| Formula | Symmetry | System | Method | Result |
|---|---|---|---|---|
| α-quartz silica | - | uniaxial strain ε = +3% along [1-100] | rigid-ion Morse (force field) | lowest optical phonon at the zone centre (negative if imaginary) 147.3 cm⁻¹ |
| In4Se3S | P3m1 | - | vdW-DF-C09 | computed band gap 0.3 eV |